α-cristobalite SiO2(101) with 4.9 single silanols per nm², surface O atom (bonded to Si, and to V of the adsorbate; 0.1 Å above the adsorbate-free surface's top heavy atom) beside the adsorbed product of the step O-H* + VOCl3 → O-VCl3(OH)*, coverage 0.61 per nm²; r²SCAN ΔSCF on r²SCAN+rVV10 geometries (remark: its lab check passed, but had no case like this; the product may have lower forms); O 1s binding energy (referenced to the vacuum level of the adsorbate-free surface, calibrated to one measured line) 537.59 eV; O 1s core-level shift with respect to the substrate line -0.38 eV; ΔBE_initial(O 1s) vs. substrate peak 0.86 eV; screening component of the substrate-referenced oxygen 1s binding-energy shift -1.24 eV
hydroxylated (001) face of monoclinic-phase HfO2 bearing 7.6 bridging OH groups per square nanometer, O atom (bonded to O and Hf of the surface; accepting an H bond from O) of adsorbed atomic O, adsorbate coverage of 0.95 per nm²; HSE06 ΔSCF on r²SCAN+rVV10 geometries (remark: its lab check passed, but had no case like this; less sure, as electrons probably drifted into a level that the hole pulls down); O 1s binding energy (referenced to the vacuum level of the adsorbate-free surface, calibrated to one measured line) 536.84 eV; O 1s core-level shift with respect to the substrate line 1.53 eV